Computed values

When InN (Fm-3m) is measured, the bulk modulus is 163 GPa (rock-salt, high-pressure phase, zero-pressure value, energy-dispersive XRD). Calculations on B1 InN with PBE yield a compression modulus of 159 GPa.

With EAM (force field), we obtain for Cu3Au-type PdAu3 a compression modulus of 174 GPa.

Calculations on trigonal InAl2P3 (space group #156) with GFN1-xTB (tight binding) yield a compression modulus of 69 GPa.

Calculations on trigonal TiCr3Fe4S8 (space group #164) with SevenNet-l3i5 (machine-learned potential) (remark: not the ground state; doubtful: it relaxed to a cell whose proportions differ from the given one's by over 8%) yield a compression modulus of 136 GPa.

With LDA, we obtain for ZrPtSi2 (space group Pmn21) a compression modulus of 180 GPa.

Calculations on In5AlGa2P3Sb5 (space group Pm) with SevenNet-l3i5 (machine-learned potential) yield a compression modulus of 44 GPa.

With PET-OMAD-S (machine-learned potential), we obtain for Cu3Au-type Ag3Au a compression modulus of 123 GPa.

With PET-OMAD-S (machine-learned potential), we obtain for Hf6W6Bi3Sb (space group R3) a compression modulus of 166 GPa.